Simulation summary

compound, system, theory, remark, result
bare W(110), "bis(ethylbenzene)molybdenum adsorbed on a full inhibitor layer of bis(dimethylamino)dimethylsilane (bound by SiMe2(NMe2)2 → SiC4H12N* + C2H6N*; 1.3 per nm²), 1.48 nm² cell", transition-state theory on rev-vdW-DF2//r2SCAN+rVV10, not checked against measurements; a structure isn't fully relaxed; with estimated vibrations, "E_a(molecular desorption, 250 °C) in the Arrhenius rate law 0.57 eV; decadic logarithm of the molecular desorption rate constant in s⁻¹ at 150 °C 11.6; decadic logarithm of the molecular desorption rate constant in s⁻¹ at 250 °C 13.0"
the gas-phase dissociative ionization e⁻ + AsH2(vinyl) → AsH2 + C2H3⁺ + 2 e⁻, -, ωB97M-V//ωB97X-D3(BJ), not checked against measurements, thermodynamic threshold (T = 0 K) 11.48 eV